Simulation summary

bare W(110), reaction Si2Cl6 → Si(SiCl3)Cl2* + Cl* at a full inhibitor layer of butanethiol (bound by BuSH → C4H9S* + ½ H2; 6.1 per nm²), less one molecule per cell,, 1.48 nm² cell by r2SCAN+rVV10 (remark: not checked against measurements; from a constrained structure, not a true saddle; the reference layer relaxed to a lower form; the top may be a constrained point on the way into the layer) -> ETS − E(separated reactants) 0.42 eV, surface reaction barrier starting from the adsorbed state 0.98 eV, transition-state energy difference between the inhibited and uninhibited surfaces (inhibited − uninhibited, each at its best site) 1.17 eV